DFT results

C4H9N5 (C2/c) (-0.5% biaxial strain in the (001) plane) was studied in B3PW91, where its calculated E_gap equals 7.29 eV. C8H24Al2N2 (P21/c) was studied in HSE06+D3, where its calculated E_gap equals 6.53 eV. the niobium sulfide NbS (P-6m2) (+2% biaxial strain in the (10-10) plane) was studied in HSEsol, where its calculated E_gap equals 0.00 eV. the lead tantalum oxide PbTa7O9 (P4/mmm) was studied in hybrid DFT (HSE06), where its calculated E_gap equals 0.00 eV.